{"formula": "(11-20) FePd surface", "sg": "R-3m, No. 166", "case": "d_slab = 6.8 Å", "xc": "DFT (PBE)", "net magnetic moment μ [μ_B/atom]": 1.66}
{"formula": "(10-10) In6SbAs2P3 surface", "sg": "P31m, No. 157", "case": "d_slab = 6.5 Å", "xc": "DFT (PBE)", "E_vac − E_CBM [eV]": 4.23}